Simulation summary

1. tetragonal TaO2(110) on top of hexagonal Li3P(0001), lattice match 3: r2SCAN+rVV10 with HSE06 band edges (remark: this method failed a lab check: a barrier's change between two metals on one substrate) electron barrier -0.194 eV, hole barrier 1.48 eV
2. cubic ZrO2(111) on a cubic SiC2N4(111) substrate: r2SCAN+rVV10 shortest distance across 1.63 Å
3. Ir(001)/rock salt-type CaO(001): r2SCAN+rVV10 with HSE06 band edges electron barrier 2.68 eV
4. film of cubic BAs(110) on Ruddlesden-Popper Ba2ZrS4(101), lattice match 3: r2SCAN+rVV10 with HSE06 band edges valence offset (film less substrate) 0.860 eV, conduction offset (film less substrate) 1.25 eV
5. hexagonal Ti(10-11) on a β-Lu2Si2O7(010) substrate, lattice match 4: r2SCAN+rVV10 (remark: this method failed a lab check: work of separation) work of separation 1.79 J/m²
6. Fm-3m Cu(111) on Fm-3m KCl(100): r2SCAN+rVV10 with HSE06 band edges (remark: this method failed a lab check: a barrier's change between two metals on one substrate) electron barrier 2.75 eV, hole barrier 3.85 eV
7. Al(100)–single-layer α-In2Se3 (octahedral In down) interface: r2SCAN+rVV10 with HSE06 band edges (remark: the sheet didn't stay whole; this method failed a lab check: a barrier's change between two contacts, against spectra) electron barrier 0.271 eV, hole barrier 1.27 eV
8. β-SiB3(010) on a tetragonal CuGaTe2(110) substrate: r2SCAN+rVV10 work of separation 2.10 J/m², shortest distance across 2.06 Å, interface dipole 1.07 eV
9. cubic HfO2(110) on a cubic BaO(100) substrate: r2SCAN+rVV10 work of separation 1.29 J/m², shortest distance across 2.06 Å, interface dipole 2.40 eV
10. N4Y3Zr2 (No. 12): r²SCAN volume 15.3 Å³ per atom
11. Cmcm YGe3(010) on F-43m BP(100): r2SCAN+rVV10 shortest distance across 2.04 Å
12. interface of Al0.125Ga0.875As0.875P0.125 with AlAsP (31.25% P) on a (001) AlAs0.6875P0.3125 substrate: HSE06 with spin–orbit coupling electron barrier from the first layer into the second -0.230 eV, hole barrier from the first layer into the second 0.620 eV, theoretical first layer's gap 1.62 eV, theoretical second layer's gap 2.01 eV